Task: estimate the DFT-r2SCAN result for trigonal Ga1 Y1 Zn1 in P-3m1.
Answer: crystal density 6.16 g/cm³, energy relative to competing phases 55 meV/atom, E_coh 3.43 eV per atom and density of states at the Fermi level 0.21 per eV per atom

Q: What does DFT-r2SCAN give for hexagonal B7 Ca6 F3 La6 O24 in P-6?
A: The V/N is 12.6 Å3/atom.

Q: What does DFT-r2SCAN give for CsCl-type YTl in Pm-3m?
A: The E_f is -0.46 eV per atom.

Q: What does r2SCAN, an upper bound give for rhombohedral Mg3 O6 Te1 in R3?
A: The E_nonpolar − E_polar is 42.4 meV/atom and the energy barrier for polarization reversal is 82.7 meV/atom.

Task: estimate the DFT-r2SCAN result for monoclinic In4 Se5 in Pm.
Answer: E_f -0.58 eV per atom

Q: What does vdW-DF-cx give for orthorhombic Br2 In1 K1 in Pmmn?
A: The magnetic moment is 0.00 Bohr magnetons per atom.

Q: What does r2SCAN+rVV10 give for rhombohedral B1 Cl2 Hf2 in R-3m?
A: The crystal density is 7.85 g/cm³, the energy relative to competing phases is -82 meV/atom, the E_coh is 6.08 eV per atom and the density of states at the Fermi level is 0.20 per eV per atom.

Q: What does DFT-r2SCAN give for Pt2PbBi in P-6m2?
A: The logarithmic average phonon frequency ω_log in r2SCAN is 7.9 meV, the r2SCAN London penetration depth λL in the clean limit is 38 nm, the r2SCAN superconducting coherence length in the clean limit is 1334 nm and the twice the first moment of the Eliashberg function α²F(ω) is 43 meV².

Q: What does r2SCAN, for the best-conducting or the mean polarisation give for tetragonal Ga3 Sc1 Zn2 in P4mm (remark: above a zero of ε1 at 0.96 eV that is too damped to count)?
A: The first plasmon energy Ep (best-conducting or mean polarisation) is 14.20 eV.

Q: What does DFT-r2SCAN give for Ba2FeAuO5 in Pmmm?
A: The magnetic moment is 0.50 Bohr magnetons per atom.

Task: estimate the DFT-r2SCAN result for rhombohedral B2 Mg2 Pd1 in R-3m.
Answer: magnetic moment 0.00 Bohr magnetons per atom

Q: What does DFT-r2SCAN give for the (11-20) surface of CaTa4O11 in P6322?
A: The surface energy σ is 1.05 J m-2.

Task: estimate the DFT-r2SCAN result for cubic Mg2 Pb1 Tl1 in Fm-3m.
Answer: crystal density 7.64 g/cm³, E_coh 2.13 eV per atom and density of states at the Fermi level 0.384 per eV per atom

Task: estimate the DFT-PBEsol result for tetragonal Ir2 K1 P2 in I4/mmm.
Answer: V/N 19.8 Å3/atom

Q: What does r2SCAN+rVV10 give for orthorhombic Al1 I1 Te1 in Pnnm?
A: The E_f is -0.64 eV per atom.

Task: estimate the DFT-r2SCAN result for orthorhombic B2 Be1 C2 in Pbcn.
Answer: V/N 8.4 Å3/atom

Task: estimate the r2SCAN, averaged at 300 K result for trigonal Ge1 O3 Sn1 in P-31m.
Answer: direction-averaged hole mass 1.36 m_0

Q: What does DFT-PBE give for tetragonal B2 Co1 Lu1 Mn1 in I-4m2?
A: The crystal density is 9.20 g/cm³, the energy relative to competing phases is 36 meV/atom, the E_coh is 5.60 eV per atom and the density of states at the Fermi level is 0.47 per eV per atom.

Q: What does DFT-r2SCAN give for cubic Cd1 Hg1 Mg1 Y1 in F-43m?
A: The magnetic moment is 0.00 Bohr magnetons per atom.

Q: What does DFT-HSE06 give for monoclinic Cs2 S1 Se1 Te1 in Cm?
A: The computed band gap Eg is 1.71 eV.

Q: What does r2SCAN+rVV10 give for tetragonal In1 Mg3 S4 in P4/mmm?
A: The magnetic moment is 0.00 Bohr magnetons per atom.

Task: estimate the r2SCAN+rVV10 result for AlSnO(BO3) in Pnma.
Answer: E_f -2.56 eV per atom

Q: What does DFT-r2SCAN give for NaLaTi2O6 in R3?
A: The V/N is 11.6 Å3/atom.

Q: What does DFT-r2SCAN give for cubic Au1 Bi1 Na1 in F-43m?
A: The magnetic moment is 0.00 Bohr magnetons per atom.